Simulation summary

r2SCAN run on Co5Si (P4/mmm) finished: magnetization M = 1.28 μ_B/atom
r2SCAN run on F7Na2RhZn (Imma) finished: mean atomic volume = 12.7 Å^3/atom
r2SCAN run on Al2C2Ta3Ti (P3m1) (remark: metallic, and in good metals electrons carry most of the heat) finished: B/G = 1.47, longitudinal sound velocity = 6.11 km/s, speed of sound (transverse waves) = 3.65 km/s, average sound speed v_avg = 4.04 km/s, Debye temperature = 497 K, amorphous limit of the lattice thermal conductivity = 1.3 W m⁻¹ K⁻¹
r2SCAN run on NaLiZn3O4 (Cm) finished: conduction-band effective mass along b = 0.30 m₀, m_e* perpendicular to that axis = 0.31 m₀
HSE06 run on O5Rb3Ru (P3121) finished: computed minimum direct band gap = 1.68 eV
r2SCAN run on LiEu2 (I4/mmm) finished: DOS(E_F) = 1.12 per eV per atom
HSE06 run on InP (P42/mnm) finished: computed band gap E_g = 1.55 eV [observed: InP (F-43m): band gap 1.3 eV (p-type)]
r2SCAN run on Gd2Ge2O7 (C2/m), 155Gd nuclear gamma resonance (NGR) spectrum finished: Gd Mössbauer isomer shift with respect to a source in SmPd3 = 0.52 mm/s, Gd quadrupole coupling constant = 7.47 mm/s, zz component of the Gd electric-field-gradient tensor in its principal axis system = 17.0 ×10²¹ V/m², η_Q(Gd) = 0.87
r2SCAN run on LaMnNi4 (Cmmm) finished: volume dependence of the magnetic moment, ∂ln m/∂ln V = 0.58, bulk modulus B = 127 GPa
r2SCAN run on La2MgRh3Ga4 (P-4m2) finished: real part of the dielectric function at 633 nm = -4.8, imaginary part of the dielectric function at 633 nm = 15
r2SCAN run on Al3LaPd (Pnma) finished: absorption cross section per unit volume of a small sphere in water from 400 to 700 nm = 15 μm²/μm³, absorption cross section per unit volume of a small sphere in water from 700 to 1350 nm = 5.5 μm²/μm³
r2SCAN shifted to the HSE06 gap run on Cs2F4Pb (I4/mmm) finished: static index of refraction (electronic only) = 1.62, optical permittivity ε_opt = 2.62, real part of the complex refractive index at 589 nm = 1.65, double refraction at long wavelengths = 0.005, birefringence value (Δn) at λ = 589 nm = 0.010, Abbe value = 33
r2SCAN run on AlRu2Sb (Fm-3m) finished: L* value = 73, CIELAB a* = -1, color parameter b* = -4, C* = 4
r2SCAN run on CuSc2Si (Amm2) finished: elastic modulus c11 = 167 GPa, elastic modulus c12 = 76.8 GPa, elastic modulus c13 = 60.4 GPa, elastic modulus c22 = 124 GPa, elastic modulus c23 = 56.0 GPa, elastic modulus c33 = 185 GPa
r2SCAN run on La(SeO3)F (P21/c) finished: zz component of the F electric-field-gradient tensor in its principal axis system = 2.02 ×10²¹ V/m², η_Q(F) = 0.39
r2SCAN run on Be4BrH7 (Pmn21) finished: computed band gap E_g = 5.77 eV
r2SCAN run on Ge2SSc6Te3 (C2/m) finished: shortest Sc–Ge bond length = 2.67 Å, shortest Sc–S bond length = 2.68 Å, shortest Sc–Te bond length = 2.95 Å
r2SCAN+rVV10 run on Ba2Bi2Mg (Ibam) finished: ΔH_f = -1.02 eV per atom
r2SCAN run on MgS8V4 (P-1) finished: elastic modulus c44 = 27.2 GPa, elastic modulus c55 = 23.0 GPa, elastic modulus c66 = 60.6 GPa, elastic modulus c14 = 2.4 GPa, elastic modulus c15 = 0.6 GPa, elastic modulus c16 = 0.1 GPa
r2SCAN run on Ta3NbSn (C2/c) finished: DOS(E_F) = 0.76 per eV per atom
r2SCAN run on Ca5Ni4 (C2/m) finished: real part of the dielectric function at 633 nm = -1.9, imaginary part of the dielectric function at 633 nm = 15
r2SCAN run on B2GaIr5Zn2 (P4/mbm) finished: absorption cross section per unit volume of a small sphere in water from 400 to 700 nm = 15 μm²/μm³, absorption cross section per unit volume of a small sphere in water from 700 to 1350 nm = 7.2 μm²/μm³
r2SCAN+U run on MnO8Se2Zn (I-4m2) finished: antiferromagnetic transition temperature = 11 K, magnetic transition temperature from mean-field theory (MFT) = 24 K, paramagnetic Curie–Weiss temperature = -32 K
r2SCAN run on Nb2Si (Pnma) finished: bulk resistivity times mean free path along the axis where the product is largest = 26.2 ×10⁻¹⁶ Ω m²
r2SCAN run on Ag3Al2Au4 (C2/m) finished: mean atoms-in-molecules (AIM) basin volume for Ag = 17.2 Å^3, mean atoms-in-molecules (AIM) basin volume for Au = 21.3 Å^3, mean atoms-in-molecules (AIM) basin volume for Al = 7.7 Å^3
r2SCAN run on VPd3Au2 (Cmmm) finished: density of states at the Fermi level with spin-orbit coupling = 0.54 per eV per atom
r2SCAN run on NiSe4Y5 (I4/m) finished: magnetic moment on the nickel atom = -0.08 μB
r2SCAN+rVV10 run on LiHgSBr (Pmma) finished: size of the S NMR quadrupolar coupling C_Q = 24.3 MHz, highest S NQR frequency = 12.5 MHz
r2SCAN+rVV10 run on K3LaTe6Y2 (C2/m) finished: electron density-of-states effective mass = 1.4 m₀, N_c at room temperature = 4.2e+19 cm⁻³, CB1–CB2 separation = 0.19 eV, hole mass = 0.62 m₀, effective hole mass for density of states calculations = 1.1 m₀, effective DOS N_v (T = 300 K) = 3e+19 cm⁻³
r2SCAN run on Cu3P2Y (C2/m) finished: imaginary part of the interband dielectric function at 3 eV = 14, imaginary part of the interband dielectric function at 5 eV = 8.0
r2SCAN run on Ga3Mn4V2 (P-3m1) finished: V 3d contribution to N(E_F) in states per eV per V atom = 0.53, Mn 3d contribution to N(E_F) in states per eV per Mn atom = 0.43, Ga 4s contribution to N(E_F) in states per eV per Ga atom = 0.053, Ga 4p contribution to N(E_F) in states per eV per Ga atom = 0.27
r2SCAN run on AlRu5Ti4 (P4/mmm) finished: zz component of the Al electric-field-gradient tensor in its principal axis system = -0.91 ×10²¹ V/m², η_Q(Al) = 0.00, size of the Al NMR quadrupolar coupling C_Q = 3.24 MHz, highest Al NQR frequency = 0.972 MHz